TASK on r2SCAN+rVV10 geometries predicts that γ-InSe (R3m) doped with As on 3.12% of the Se sites (5.3×10²⁰ cm⁻³) (layered bulk, q = 0 dopants in a periodic supercell, site adjacent to 3 In on the −z side of its layer, cell fixed at the host r2SCAN+rVV10 lattice, dopant site 3m, spin-orbit coupling not included) (remark: the same calculation in HSE06 missed its lab check; another form is close in energy, and other methods may prefer it) has a calculated dopant-induced band-gap change ΔEg between host-derived band edges of -0.094 eV.

DFT-r2SCAN gives diamond:Sb (Fd-3m host, 3.12% Sb occupancy of the C sites, 5.5×10²¹ dopants per cm³) (periodic dopants in the neutral charge state, lattice vectors of the r2SCAN-relaxed undoped host, spin-orbit effects omitted) (remark: the same calculation in HSE06 missed its lab check) a calculated dopant-induced band-gap change ΔEg between host-derived band edges of -0.543 eV.

TASK on r2SCAN geometries gives Al-doped wurtzite CdSe (P6₃mc) with 6.25% of the Cd sites replaced by Al (1.1×10²¹ cm⁻³) (non-SOC calculation, ordered array of charge-neutral dopants, undoped r2SCAN+rVV10 cell parameters) (remark: the same calculation in HSE06 missed its lab check) a calculated dopant-induced band-gap change ΔEg between host-derived band edges of -0.120 eV.

TASK on r2SCAN geometries gives 3C-SiC (F-43m) containing 1.5×10²¹ cm⁻³ of substitutional S_C (3.12% of the C sublattice) (periodic dopants in the neutral charge state, lattice vectors of the r2SCAN-relaxed undoped host, spin-orbit effects omitted) (remark: the same calculation in HSE06 missed its lab check) a calculated dopant-induced band-gap change ΔEg between host-derived band edges of -0.124 eV.

TASK on r2SCAN geometries gives W-substituted Zn2SnO4 (P4122) (6.25% Sn-site substitution, [W] = 7.7×10²⁰ cm⁻³) (periodic dopants in the neutral charge state, lattice vectors of the r2SCAN-relaxed undoped host, spin-orbit effects omitted) (remark: the same calculation in HSE06 missed its lab check; dopant states pin the Fermi level, so the carrier count is an estimate) a calculated dopant-induced band-gap change ΔEg between host-derived band edges of 0.073 eV.

r2SCAN on r2SCAN+rVV10 geometries gives 2H-WSe2 (P63/mmc) with S on 6.25% of the Se sites (2.0×10²¹ cm⁻³) (bulk layered crystal, periodic array of neutral dopants, at the undoped r2SCAN+rVV10 lattice, no spin-orbit coupling) (remark: the same calculation in HSE06 missed its lab check) a calculated dopant-induced band-gap change ΔEg between host-derived band edges of -0.001 eV.

TASK on r2SCAN geometries predicts that the P6₃mc phase of GaN with 1.39% of its nitrogen atoms replaced by phosphorus (6.1×10²⁰ cm⁻³) (periodic dopants in the neutral charge state, lattice vectors of the r2SCAN-relaxed undoped host, spin-orbit effects omitted) (remark: the same calculation in HSE06 missed its lab check; other states lie between the host-like edges) has a calculated dopant-induced band-gap change ΔEg between host-derived band edges of -0.006 eV.

TASK on r2SCAN geometries predicts that C-substituted AlSb (F-43m, 1.56% C occupancy on the Al site, 2.7×10²⁰ cm⁻³) (non-SOC calculation, ordered array of charge-neutral dopants, undoped r2SCAN+rVV10 cell parameters) (remark: not checked against measurements) has a calculated dopant-induced band-gap change ΔEg between host-derived band edges of -0.045 eV.

LAK on r2SCAN geometries gives heavily carbon-doped GaAlAs2 (P-4m2) with 6.25% arsenic-site substitution (1.4×10²¹ cm⁻³) (long-range-ordered alloy, regularly spaced neutral dopants, constrained to the pristine r2SCAN cell, no SO coupling) (remark: the same calculation in HSE06 missed its lab check) a calculated dopant-induced band-gap change ΔEg between host-derived band edges of -0.079 eV.